Simulation summary

1. AlGaN2 (wurtzite, doping 2.3E+16 cm⁻³, layer thickness 4 µm): VASP (PBE) reverse breakdown voltage VBR 1010 V, critical electric field strength Ecr 3.47 MV/cm, decimal logarithm of the current density due to tunnelling at breakdown -3.89 A/cm², drift velocity of electrons at breakdown 0.932 10⁷ cm/s
2. 3.3-µm-thick zinc-blende BN drift layer with a doping concentration of 7×10¹⁵ cm⁻³: PBE bands corrected to HSE06 with PBE electron-phonon scattering, in energy-diffusion and device equations reverse breakdown voltage VBR 1350 V
3. GaP with a thickness of 1.7 µm and a doping concentration of 1 × 10¹⁵ cm⁻³: diode avalanche simulation with ionisation coefficients from HSE06-matched PBE bands and PBE phonons reverse breakdown voltage VBR 77.3 V
4. 1 µm of Ga4AsP3, doped to 1e15 cm⁻³: VASP (mBJ) reverse breakdown voltage VBR 51.6 V, field at which a hole creates 10⁴ electron–hole pairs per centimetre travelled 0.496 MV/cm
5. 20-µm-thick zinc-blende AlN drift layer with a doping concentration of 4×10¹⁵ cm⁻³: VASP (mBJ) reverse breakdown voltage VBR 6250 V, critical electric field strength Ecr 3.99 MV/cm, field at which the electron impact ionization coefficient reaches 10⁴ cm⁻¹ 3.99 MV/cm
6. 40 µm of 4H-SiC, doped to 2e15 cm⁻³: PBE bands corrected to HSE06 with PBE electron-phonon scattering, in energy-diffusion and device equations reverse breakdown voltage VBR 3840 V
7. GeSi with a thickness of 0.95 µm and a doping concentration of 1 × 10¹⁵ cm⁻³: VASP (PBE) reverse breakdown voltage VBR 21.7 V, drift velocity of electrons at breakdown 0.843 10⁷ cm/s, field at which a hole creates 10⁴ electron–hole pairs per centimetre travelled 0.227 MV/cm
8. Ga4As3P with a thickness of 0.5 µm and a doping concentration of 1 × 10¹⁵ cm⁻³: diode avalanche simulation with ionisation coefficients from HSE06-matched PBE bands and PBE phonons reverse breakdown voltage VBR 20.7 V
9. 0.5-µm-thick AlGaAs2 doped at 5×10¹⁶ cm⁻³: diode avalanche simulation with ionisation coefficients from HSE06-matched PBE bands and PBE phonons reverse breakdown voltage VBR 20.1 V
10. Al2GaInN4 (wurtzite, doping 1E+16 cm⁻³, layer thickness 2.6 µm): VASP (mBJ) reverse breakdown voltage VBR 883 V, critical electric field strength Ecr 3.63 MV/cm, decimal logarithm of the current density due to tunnelling at breakdown -2.55 A/cm², field at which the electron impact ionization coefficient reaches 10⁴ cm⁻¹ 4.03 MV/cm
11. 1.4 µm of AlSb, doped to 3e16 cm⁻³: VASP (mBJ) reverse breakdown voltage VBR 27.8 V, electron ionization threshold energy 2.58 eV, drift velocity of electrons at breakdown 0.597 10⁷ cm/s
12. 1.4-µm-thick Al3GaAs4 doped at 2×10¹⁶ cm⁻³: diode avalanche simulation with ionisation coefficients from HSE06-matched PBE bands and PBE phonons reverse breakdown voltage VBR 48.4 V
13. 20-micron film of diamond-structure carbon containing 4 × 10¹⁵ dopants per cm³: PBE bands corrected to HSE06 with PBE electron-phonon scattering, in energy-diffusion and device equations reverse breakdown voltage VBR 2760 V
14. WZ-AlGa3N4 layer (thickness d = 25 µm, doping N = 2 × 10¹⁵ cm⁻³): VASP (PBE) reverse breakdown voltage VBR 4510 V, critical electric field strength Ecr 2.31 MV/cm, decimal logarithm of the current density due to tunnelling at breakdown -4.61 A/cm², field at which the electron impact ionization coefficient reaches 10⁴ cm⁻¹ 3.73 MV/cm
15. Al3InP4 with a thickness of 0.66 µm and a doping concentration of 1 × 10¹⁵ cm⁻³: VASP (mBJ) reverse breakdown voltage VBR 50.5 V, electron ionization threshold energy 3.56 eV
16. Al3GaSb4 with a thickness of 1.45 µm and a doping concentration of 1 × 10¹⁵ cm⁻³: diode avalanche simulation with ionisation coefficients from HSE06-matched PBE bands and PBE phonons reverse breakdown voltage VBR 37.8 V
17. 0.5-µm-thick InP doped at 1×10¹⁶ cm⁻³: diode avalanche simulation with ionisation coefficients from HSE06-matched PBE bands and PBE phonons reverse breakdown voltage VBR 26.3 V
18. 20-µm-thick zinc-blende GaN drift layer with a doping concentration of 2×10¹⁵ cm⁻³: VASP (mBJ) reverse breakdown voltage VBR 2860 V, drift velocity of electrons at breakdown 1.05 10⁷ cm/s
19. 0.8-µm-thick AlGaP2 doped at 1×10¹⁶ cm⁻³: VASP (PBE) reverse breakdown voltage VBR 40.6 V, field at which a hole creates 10⁴ electron–hole pairs per centimetre travelled 0.514 MV/cm
20. 10 µm of 3C-SiC, doped to 4e16 cm⁻³: VASP (mBJ) reverse breakdown voltage VBR 216 V, hole ionization threshold 3.68 eV
21. 1 µm of Al2In2As3Sb, doped to 1e15 cm⁻³: VASP (PBE) reverse breakdown voltage VBR 20.9 V, decimal logarithm of the current density due to tunnelling at breakdown 5.80 A/cm², drift velocity of electrons at breakdown 0.527 10⁷ cm/s, field at which a hole creates 10⁴ electron–hole pairs per centimetre travelled 0.245 MV/cm
22. AlN (wurtzite, doping 2E+16 cm⁻³, layer thickness 10 µm): VASP (mBJ) reverse breakdown voltage VBR 5380 V, critical electric field strength Ecr 7.56 MV/cm, decimal logarithm of the current density due to tunnelling at breakdown -8.69 A/cm², drift velocity of electrons at breakdown 0.702 10⁷ cm/s
23. 1.4-µm-thick GaIn3P4 doped at 3×10¹⁶ cm⁻³: VASP (PBE) reverse breakdown voltage VBR 42.5 V, decimal logarithm of the current density due to tunnelling at breakdown 0.669 A/cm², drift velocity of electrons at breakdown 0.576 10⁷ cm/s
24. 20-µm-thick zinc-blende Ga3InN4 drift layer with a doping concentration of 5×10¹⁵ cm⁻³: VASP (PBE) reverse breakdown voltage VBR 165 V, decimal logarithm of the current density due to tunnelling at breakdown -4.93 A/cm², drift velocity of electrons at breakdown 1.89 10⁷ cm/s, hole ionization threshold 1.82 eV
25. 20 µm of hexagonal (2H) silicon with a dopant density of 4×10¹⁵ cm⁻³: Quantum ESPRESSO (PBE) reverse breakdown voltage VBR 97.8 V, critical electric field strength Ecr 0.347 MV/cm, drift velocity of electrons at breakdown 0.775 10⁷ cm/s, hole ionization threshold 2.03 eV